Simulation summary

When a 5-atom Mo cluster on bare MgO(100) (lowest form found, unreacted with the surface) is calculated with r2SCAN+rVV10 (remark: this method missed its lab check), the average adatom–adatom binding energy per atom of the cluster, isolated-adatom reference (positive = attractive) is 2.36 eV, the E_(N−1) + E1 − EN (adsorbed clusters and isolated adatom) is 3.05 eV, the energy per metal atom referenced to the bulk phase of the metal is 2.99 eV, the energy released per atom on forming the adsorbed cluster from free gas-phase atoms (positive if exothermic) is 3.00 eV and the fragmentation energy into adsorbed clusters of 3 and 2 atoms is 3.93 eV.

When a 5-atom aluminum cluster adsorbed on θ-TaN(0001) whose next N sites are all filled by NH (lowest-energy geometry found, no chemical reaction with the support) is calculated with RPBE (remark: the same calculation in r2SCAN+rVV10 missed its lab check; an idealized termination), the average adatom–adatom binding energy per atom of the cluster, isolated-adatom reference (positive = attractive) is -0.35 eV, the energy per metal atom referenced to the bulk phase of the metal is 0.55 eV, the energy released per atom on forming the adsorbed cluster from free gas-phase atoms (positive if exothermic) is 2.61 eV and the fragmentation energy into adsorbed clusters of 3 and 2 atoms is -0.01 eV.

We ran RPBE on Ti5 cluster on Ru(0001) (lowest-energy geometry found, no chemical reaction with the support) (remark: the same calculation in r2SCAN+rVV10 missed its lab check) and found that its average adatom–adatom binding energy per atom of the cluster, isolated-adatom reference (positive = attractive) is -0.12 eV, its E_(N−1) + E1 − EN (adsorbed clusters and isolated adatom) is -0.28 eV, its energy per metal atom referenced to the bulk phase of the metal is -0.67 eV, its energy released per atom on forming the adsorbed cluster from free gas-phase atoms (positive if exothermic) is 5.48 eV and its fragmentation energy into adsorbed clusters of 3 and 2 atoms is -0.45 eV.

When a 2-atom Ru cluster on bare monoclinic HfO2(-111) (lowest form found, unreacted with the surface) is calculated with DFT (PBEsol) (remark: the same calculation in r2SCAN+rVV10 missed its lab check; rests on an intact structure that is metastable against reacting with the surface), the average adatom–adatom binding energy per atom of the cluster, isolated-adatom reference (positive = attractive) is 0.82 eV and the E_(N−1) + E1 − EN (adsorbed clusters and isolated adatom) is 1.64 eV.

When Mo_3 cluster supported on a WSe₂ monolayer (lowest-energy geometry found, no chemical reaction with the support) is calculated with DFT (PBEsol) (remark: the same calculation in r2SCAN+rVV10 missed its lab check), the average adatom–adatom binding energy per atom of the cluster, isolated-adatom reference (positive = attractive) is 2.38 eV, the energy per metal atom referenced to the bulk phase of the metal is 3.79 eV and the energy released per atom on forming the adsorbed cluster from free gas-phase atoms (positive if exothermic) is 3.33 eV.

When a 5-atom W cluster on monolayer MoSe2 (lowest form found, unreacted with the surface) is calculated with r2SCAN+rVV10 (remark: this method missed its lab check; rests on an intact structure that is metastable against reacting with the surface), the average adatom–adatom binding energy per atom of the cluster, isolated-adatom reference (positive = attractive) is 3.04 eV, the E_(N−1) + E1 − EN (adsorbed clusters and isolated adatom) is 4.12 eV and the fragmentation energy into adsorbed clusters of 3 and 2 atoms is 6.33 eV.

When a 2-atom Sn cluster on α-cristobalite SiO₂(101) at 4.9 F nm⁻² (lowest-energy geometry found, no chemical reaction with the support) is calculated with r2SCAN+rVV10 (remark: this method missed its lab check; the flat form isn't level), the average adatom–adatom binding energy per atom of the cluster, isolated-adatom reference (positive = attractive) is 1.13 eV, the E_(N−1) + E1 − EN (adsorbed clusters and isolated adatom) is 2.25 eV and the energy released per atom on forming the adsorbed cluster from free gas-phase atoms (positive if exothermic) is 1.42 eV.

We ran rev-vdW-DF2 on a 5-atom Cu cluster on Si(100)-(2×1):H with one H on each dimer atom (lowest-energy geometry found, no chemical reaction with the support) (remark: the same calculation in r2SCAN+rVV10 missed its lab check; an atom lies within the surface; includes the cost of raising sunken adatoms to the surface; rests on an intact structure that is metastable against reacting with the surface) and found that its average adatom–adatom binding energy per atom of the cluster, isolated-adatom reference (positive = attractive) is 0.64 eV and its E_(N−1) + E1 − EN (adsorbed clusters and isolated adatom) is 0.85 eV.

When an adsorbed iridium cluster of 4 atoms on clean GaN(101̄0) (lowest-energy geometry found, no chemical reaction with the support) is calculated with rev-vdW-DF2 (remark: the same calculation in r2SCAN+rVV10 missed its lab check; a larger cell may hold a lower, longer shape; the flat form isn't level), the average adatom–adatom binding energy per atom of the cluster, isolated-adatom reference (positive = attractive) is 1.50 eV, the E_(N−1) + E1 − EN (adsorbed clusters and isolated adatom) is 1.63 eV, the energy per metal atom referenced to the bulk phase of the metal is 2.25 eV, the energy released per atom on forming the adsorbed cluster from free gas-phase atoms (positive if exothermic) is 5.46 eV and the fragmentation energy into adsorbed clusters of 2 and 2 atoms is 1.65 eV.

When a 2-atom Ni cluster on TiN(111), with a full layer of NH in the places of the next N (lowest form found, unreacted with the surface) is calculated with RPBE (remark: the same calculation in r2SCAN+rVV10 missed its lab check; rests on an intact structure that is metastable against reacting with the surface; an idealized termination), the average adatom–adatom binding energy per atom of the cluster, isolated-adatom reference (positive = attractive) is -0.34 eV, the E_(N−1) + E1 − EN (adsorbed clusters and isolated adatom) is -0.67 eV, the energy per metal atom referenced to the bulk phase of the metal is 2.15 eV and the energy released per atom on forming the adsorbed cluster from free gas-phase atoms (positive if exothermic) is 1.98 eV.

We ran r2SCAN+rVV10 on Pd5 cluster on Cu(100) (lowest-energy geometry found, no chemical reaction with the support) (remark: this method missed its lab check; a larger cell may hold a lower, longer shape; rests on an intact structure that is metastable against reacting with the surface) and found that its average adatom–adatom binding energy per atom of the cluster, isolated-adatom reference (positive = attractive) is 0.27 eV, its E_(N−1) + E1 − EN (adsorbed clusters and isolated adatom) is 0.36 eV, its energy released per atom on forming the adsorbed cluster from free gas-phase atoms (positive if exothermic) is 4.25 eV and its fragmentation energy into adsorbed clusters of 3 and 2 atoms is 0.50 eV.

We ran DFT (PBEsol) on Pd6 cluster on W(110) (lowest-energy geometry found, no chemical reaction with the support) (remark: the same calculation in r2SCAN+rVV10 missed its lab check) and found that its average adatom–adatom binding energy per atom of the cluster, isolated-adatom reference (positive = attractive) is 0.15 eV, its E_(N−1) + E1 − EN (adsorbed clusters and isolated adatom) is 0.18 eV, its energy per metal atom referenced to the bulk phase of the metal is -0.73 eV, its energy released per atom on forming the adsorbed cluster from free gas-phase atoms (positive if exothermic) is 5.17 eV, its fragmentation energy into adsorbed clusters of 4 and 2 atoms is 0.28 eV and its fragmentation energy into adsorbed clusters of 3 and 3 atoms is 0.28 eV.